Calculated properties

| Crystal | Space group | System | Method | Result |
|---|---|---|---|---|
| ZrTaO3F3 | Pnma | - | DFT-r2SCAN | density 4.86 g/cm³; energy above competing phases 15 meV/atom; cohesive energy 6.69 eV/atom |
| NaSr2Nb3Ru8Sn5 | P4/mmm | - | r2SCAN+rVV10 | net magnetic moment 0.0 μB/atom |
| Ga3BaLiN4 | P4_2/m | - | an estimate of Ce³⁺'s light (r2SCAN+U ΔSCF and a learned potential's force constants) | estimated Stokes shift of Ce³⁺ 0.10 eV; estimated width of each of Ce³⁺'s two emission bands at 300 K 132 meV |
| V5Ag8Na2Rb3Cs2O20 | C2 | (100) facet, against: CdTe | band alignment (HSE06, as a correction to r2SCAN+rVV10) | barrier for electrons from CdTe by HSE06 1.24 eV; barrier for holes from CdTe by HSE06 0.33 eV; limiting barrier from CdTe by HSE06 0.33 eV |
| Ir28Zn28B | C2/m | - | DFT-r2SCAN | density 15.22 g/cm³; energy above competing phases 31 meV/atom; cohesive energy 4.53 eV/atom; states at Fermi level 0.35 per eV per atom |
| SnMg14Te16 | Cm | - | r2SCAN+rVV10 | calculated band gap 0.9 eV |
| AlCoLa | Pnma | (101) facet | DFT-r2SCAN | surface energy 0.9 J/m2 |
| Ni3Th3As4 | I-43d | - | r2SCAN+rVV10 | formation energy -1.2 eV/atom |